Computed values

fluorinated monoclinic HfO2(-111), with 18.3 F per nm², top Hf atom (originally bonded to 6 F; already out on the surface, 6.3 Å from its lattice site) carrying 1 dmae (the surface has 1 F fewer; dmae = 2-dimethylaminoethoxide), in a rebuilt form of the surface, 1.31 nm² cell | r²SCAN+rVV10 (remark: the surface has many rebuilt forms, and lower ones may exist; the surface is metastable, as it has a lower form) | Hf Bader charge 2.77 e | total net charge on the ligands (Bader) -0.48 e | outward displacement Δz of the hafnium atom -1.17 Å | shortest Hf–surface bond length 2.08 Å | no. of Hf-surface bonds left 3